[r²SCAN+rVV10] bare m-HfO₂(1̄11) surface, Hf atom (bonded to 3 N and 5 C, and to 2 O of the surface) of intact adsorbed HfCp(NMe2)3, adsorbed at a surface density of 0.76 × 10¹⁴ per cm²: height above the topmost non-hydrogen atom of the adsorbate-free surface = 1.8 angstrom
[r²SCAN+rVV10] clean α-Al₂O₃(0001) slab, Cl atom (bonded to Zr, and to Al of the surface; Cl-Zr 2.58 Å, Cl-surface Al 2.29 Å) of intact adsorbed ZrCl4, adsorbed at a surface density of 0.73 × 10¹⁴ per cm²: height above the topmost non-hydrogen atom of the adsorbate-free surface = 2.6 angstrom
[r²SCAN+rVV10] amorphous SiO₂ surface at a coverage of 4.1 OH per nm², Cl atom (bonded to Ta; Cl-Ta 2.33 Å; one of 4 alike) of intact adsorbed TaCl5, adsorbed at a surface density of 0.69 × 10¹⁴ per cm² (remark: one small patch, and a learned potential made the glass; the surface is metastable, as it has a lower form): height above the topmost non-hydrogen atom of the adsorbate-free surface = 1.6 angstrom
[r²SCAN+rVV10] Ir(111)-(2×2) with 0.25 ML of O in fcc sites, C atom (bonded to N and 2 C; C-N 1.36 Å, C-C 1.40 to 1.41 Å) of intact adsorbed benzotriazole, adsorbed at a surface density of 0.98 × 10¹⁴ per cm²: height above the topmost non-hydrogen atom of the adsorbate-free surface = 2.9 angstrom
[r²SCAN+rVV10] Mo(110), with half a layer of O in threefold hollows (2×1), O atom (bonded to C; O-C 1.13 Å) of intact adsorbed Mo(CO)6, coverage 0.89 per nm² (remark: at best metastable, as a reacted form is lower): height above the topmost non-hydrogen atom of the adsorbate-free surface = 3.7 angstrom
[r²SCAN+rVV10] bare a-InGaZnO₄ surface, F atom (bonded to C; F-C 1.33 Å; one of 3 alike) of intact adsorbed hexafluoroacetylacetone (enol), adsorbed at a surface density of 0.86 × 10¹⁴ per cm² (remark: one small patch, and a learned potential made the glass; at best metastable, as a reacted form is lower; a bond of the surface opens): height above the topmost non-hydrogen atom of the adsorbate-free surface = 2.3 angstrom
[r²SCAN+rVV10] pristine RuAl (110) facet, Ru atom (bonded to 6 C, and to 2 Al and 2 Ru of the surface) of intact adsorbed (2,4-dimethylpentadienyl)(ethylcyclopentadienyl)ruthenium, adsorbed at a surface density of 1.00 × 10¹⁴ per cm² (remark: partly dissociated, with a bond stretched by over 18%): height above the topmost non-hydrogen atom of the adsorbate-free surface = 2.1 angstrom
[r²SCAN+rVV10] bare Rh(111), C atom (bonded to O and 2 C, and to Rh of the surface; C-O 1.40 Å, C-C 1.44 to 1.51 Å, C-surface Rh 2.08 Å) of intact adsorbed hexafluoroacetylacetone (enol), coverage 1.01 per nm²: height above the topmost non-hydrogen atom of the adsorbate-free surface = 2.2 angstrom
[r²SCAN+rVV10] uncovered (110) face of tungsten, C atom (in C5O5W; bonded to O and W, and to 3 W of the surface; C-O 1.29 Å, C-W 2.12 Å, C-surface W 2.22 to 2.43 Å) of reacted W(CO)6 (split into C5O5W (on W) and CO (on W)), adsorbed at a surface density of 0.88 × 10¹⁴ per cm² (remark: other products may be lower): height above the topmost non-hydrogen atom of the adsorbate-free surface = 1.6 angstrom
[r²SCAN+rVV10] H/Ru(0001) (1 ML, fcc hollow), N atom (in C10H31N5Ta, which has no bond to the surface; bonded to 2 C and Ta; N-C 1.44 to 1.45 Å, N-Ta 2.02 Å) of reacted Ta(NMe2)5 (turned into C10H31N5Ta (with H from the slab, with no bond to the surface)), adsorbed at a surface density of 0.99 × 10¹⁴ per cm² (remark: other products may be lower): height above the topmost non-hydrogen atom of the adsorbate-free surface = 6.4 angstrom
[r²SCAN+rVV10] Si₀.₅Ge₀.₅(100)(2×1) surface with one hydrogen atom bonded to each end of every dimer, F atom (in F4S, which has no bond to the surface; bonded to S; F-S 1.56 Å; one of 2 alike) of reacted SF6 (split into F4S (with no bond to the surface) and 2 × F (on Si)), adsorbed at a surface density of 0.82 × 10¹⁴ per cm² (remark: one random arrangement of the alloy; other products may be lower): height above the topmost non-hydrogen atom of the adsorbate-free surface = 3.8 angstrom
[r²SCAN+rVV10] Si(100)-(2×1):Cl with Cl–Si–Si–Cl dimers, Cl atom (bonded to Si of the surface; Cl-surface Si 2.08 Å) of reacted Cl2 (split into 2 × Cl (on Si)), adsorbed at a surface density of 0.85 × 10¹⁴ per cm² (remark: other products may be lower): height above the topmost non-hydrogen atom of the adsorbate-free surface = 0.2 angstrom